Simulation summary

| Compound | Space group | Case | Method | Result |
|---|---|---|---|---|
| Al1 N2 Si1 Ti4 | P-6m2 | - | PET-MAD-S 1.6 (machine-learned potential) | shear modulus (Hill average) 115.0 GPa; Young's modulus (Hill average) 276.1 GPa; elastic constant C11 271.5 GPa; elastic constant C12 58.19 GPa; elastic constant C13 109.1 GPa; elastic constant C33 302.9 GPa |
| SbSeO | I4/mmm | on the lattice of SbSO | mBEEF | density of states within about 0.2 eV of the Fermi level 0.075 states/eV per atom |